GGA-PBEsol gives YPt₅P (P4/mmm) a smallest principal value of the phonon-limited resistivity tensor at room temperature of 15.41 μΩ·cm, an electrical resistivity anisotropy ratio (max/min) of 1.21, a resistivity due to phonon scattering at 77 K, calculated with Ziman's formula of 2.91 μΩ·cm, a phonon-limited TCR at room temperature of 0.36 % per K, a Drude relaxation time at room temperature of 25.1 fs and a plasma frequency (PBEsol) of 3.34 eV. GGA-PBEsol predicts that BaCo₂Al₉ (P6/mmm) has a smallest principal value of the phonon-limited resistivity tensor at room temperature of 9.46 μΩ·cm, an electrical resistivity anisotropy ratio (max/min) of 2.44, a resistivity due to phonon scattering at 77 K, calculated with Ziman's formula of 2.06 μΩ·cm, a phonon-limited TCR at room temperature of 0.38 % per K, a Drude relaxation time at room temperature of 31.4 fs and a plasma frequency (PBEsol) of 3.16 eV. r2SCAN meta-GGA predicts that Pd₅AgP (P4/mmm) has a smallest principal value of the phonon-limited resistivity tensor at room temperature of 9.11 μΩ·cm, an electrical resistivity anisotropy ratio (max/min) of 1.21, a ρph(77 K) from Ziman's formula with r2SCAN of 1.61 μΩ·cm, a phonon-limited temperature coefficient of resistivity α (r2SCAN, 300 K) of 0.362 % per K, a r2SCAN Drude scattering time τ at room temperature of 20.5 fs and a plasma energy ħω_p (r2SCAN) of 4.97 eV. r2SCAN meta-GGA gives Pt₂GaAl₂ (P3̄m1) a smallest principal value of the phonon-limited resistivity tensor at room temperature of 6.21 μΩ·cm, an electrical resistivity anisotropy ratio (max/min) of 2.24, a ρph(77 K) from Ziman's formula with r2SCAN of 1.23 μΩ·cm, a phonon-limited temperature coefficient of resistivity α (r2SCAN, 300 K) of 0.368 % per K, a r2SCAN Drude scattering time τ at room temperature of 20.5 fs and a plasma energy ħω_p (r2SCAN) of 5.60 eV. GGA-PBEsol predicts that MgPdBi (F-43m) has a smallest principal value of the phonon-limited resistivity tensor at room temperature of 10.30 μΩ·cm, an electrical resistivity anisotropy ratio (max/min) of 1.00, a resistivity due to phonon scattering at 77 K, calculated with Ziman's formula of 1.96 μΩ·cm, a phonon-limited TCR at room temperature of 0.35 % per K, a Drude relaxation time at room temperature of 13.7 fs and a plasma frequency (PBEsol) of 5.90 eV. GGA-PBEsol gives Th₃Ti₂N₆ (I4/mmm) a smallest principal value of the phonon-limited resistivity tensor at room temperature of 55.04 μΩ·cm, an electrical resistivity anisotropy ratio (max/min) of 9.56, a resistivity due to phonon scattering at 77 K, calculated with Ziman's formula of 10.80 μΩ·cm, a phonon-limited TCR at room temperature of 0.393 % per K, a Drude relaxation time at room temperature of 7.7 fs and a plasma frequency (PBEsol) of 2.84 eV. r2SCAN meta-GGA predicts that Os2AgAu2Al3 (P4mm) has a smallest principal value of the phonon-limited resistivity tensor at room temperature of 8.48 μΩ·cm, an electrical resistivity anisotropy ratio (max/min) of 3.72, a ρph(77 K) from Ziman's formula with r2SCAN of 2.02 μΩ·cm, a phonon-limited temperature coefficient of resistivity α (r2SCAN, 300 K) of 0.361 % per K, a r2SCAN Drude scattering time τ at room temperature of 14.5 fs and a plasma energy ħω_p (r2SCAN) of 5.48 eV. r2SCAN meta-GGA predicts that HfSiS (P4/nmm) has a smallest principal value of the phonon-limited resistivity tensor at room temperature of 12.13 μΩ·cm, an electrical resistivity anisotropy ratio (max/min) of 6.67, a ρph(77 K) from Ziman's formula with r2SCAN of 1.62 μΩ·cm, a phonon-limited temperature coefficient of resistivity α (r2SCAN, 300 K) of 0.41 % per K, a r2SCAN Drude scattering time τ at room temperature of 37.3 fs and a plasma energy ħω_p (r2SCAN) of 2.78 eV.